Calculated properties

(101) surface of α-cristobalite SiO2 with a single-silanol density of 4.9 nm⁻², Mo atom (in Cl3HMoO2; bonded to 2 O and 3 Cl, and to O of the surface) of the adsorbed product of the step O-MoCl4* + H2O2 → O-MoCl3(OOH)* + HCl (earlier: MoCl5 binds at O-H and loses Cl as HCl), surface coverage 0.61 nm⁻²
functional: HSE06 ΔSCF on r2SCAN+rVV10 geometries
remark: its lab check passed, but had no case like this; its calibration, in a metal, may not carry over; the product may have lower forms; about the mean of a spin-split line; functionals disagree widely; less sure for a transition metal in a compound
Mo 3d5/2 binding energy (referenced to the vacuum level of the adsorbate-free surface, calibrated to one measured line): 239.10 eV

pristine Mo(110), surface Mo atom (bonded to H and 10 Mo, and to Si of the adsorbate; level with the adsorbate-free surface's top heavy atom; one of 2 alike) beside intact adsorbed SiH3(NMe2), surface coverage 0.89 nm⁻²
functional: RPBE ΔSCF on r2SCAN+rVV10 geometries
remark: its lab check passed, but had no case like this; at best metastable, as a reacted form is lower
Mo 3d5/2 binding energy (referenced to the Fermi level, calibrated to one measured line): 227.64 eV
molybdenum 3d5/2 core-electron binding energy shift (ΔCEBE) from the same level in the substrate: -0.25 eV

unpassivated silicon (100) in the p(2×2) tilted-dimer structure, Mo atom (in Cl3Mo; bonded to 3 Cl, and to 3 Si of the surface) of reacted MoCl5 (split into Cl3Mo (on Si) and 2 × Cl (on Si)), surface coverage 0.85 nm⁻²
functional: r2SCAN ΔSCF on r2SCAN+rVV10 geometries
remark: its lab check passed, but had no case like this; its calibration, in a metal, may not carry over; other products may be lower; about the mean of a spin-split line; less sure for a transition metal in a compound
Mo 3d5/2 binding energy (referenced to the vacuum level of the adsorbate-free surface, calibrated to one measured line): 233.32 eV

hydroxylated anatase TiO2(001) surface (4.7 terminal OH/nm²), Mo atom (bonded to 2 O and 2 Cl, and to O of the surface) of intact adsorbed MoO2Cl2, surface coverage 0.78 nm⁻²
functional: PBEsol ΔSCF on r2SCAN+rVV10 geometries
remark: its lab check passed, but had no case like this; the real surface's full reconstruction is left out; its calibration, in a metal, may not carry over; less sure, as electrons probably drifted into a level that the hole pulls down; functionals disagree widely; less sure for a transition metal in a compound
Mo 3d5/2 binding energy (referenced to the vacuum level of the adsorbate-free surface, calibrated to one measured line): 237.91 eV